With r²SCAN+rVV10, we obtain for rhombohedral Bi2Se3 in R-3m (remark: doubtful: it includes the strain energy of another functional's geometry) an energy of formation of -0.4 eV/atom. In the lab, it shows a formation enthalpy of -140.2 kJ/mol, or -0.2906 eV/atom (298 K).
Calculations on Hg2AsI in #160 with r²SCAN+D4 yield an energy of formation of -0.2 eV/atom.
Calculations on 3R-TaS2 with PET-OMAD-S (machine-learned potential) (remark: doubtful: it includes the strain energy of another functional's geometry) yield an energy of formation of -1.1 eV/atom. In experiments on TaS2 (phase not stated), the formation enthalpy is -84.6 kcal/mol (298 K).
With LDA, we obtain for NbAsI in Cm (remark: doubtful: it includes the strain energy of another functional's geometry) an energy of formation of -0.4 eV/atom.
With PBEsol, we obtain for Fe4Pt3Pd in Cmmm (remark: doubtful: it includes the strain energy of another functional's geometry) an energy of formation of -0.2 eV/atom.
Calculations on Pb2SnSiO6 in R-3 with PBEsol yield an energy of formation of -1.7 eV/atom.
With PBEsol, we obtain for Sn3Si5 in #121 an energy of formation of 0.3 eV/atom.
With rev-vdW-DF2, we obtain for an atomically thin sheet of PbGeO2 in #7 (1L) an energy of formation of -1.3 eV/atom.
Calculations on NaLaO2 in #166 with LDA (remark: doubtful: it includes the strain energy of another functional's geometry) yield an energy of formation of -2.9 eV/atom.
With rVV10, we obtain for GeSb2Se2Te2 in #8 an energy of formation of -0.2 eV/atom.
Calculations on SnCuO2 in P4mm with MACE-MPA-0 (machine-learned potential) (remark: doubtful: it includes the strain energy of another functional's geometry) yield an energy of formation of -0.9 eV/atom.
Calculations on alpha-GeSe in Pnma with r2SCAN (remark: doubtful: it includes the strain energy of another functional's geometry) yield an energy of formation of -0.2 eV/atom. Experiment gives it a formation enthalpy of -50.3 kJ/mol (298.15 K, fluorine combustion calorimetry).